DFT results

Compound  Theory  Remark  Activation barrier from the adsorbed reactant [eV]
the reaction cyclo[CCCH2CH2CCCH2CH]* → CCH2CH2CCCH2CHC* on Ru(0001)  r2SCAN+rVV10//rev-vdW-DF2  the same calculation in rev-vdW-DF2 missed its lab check  0.43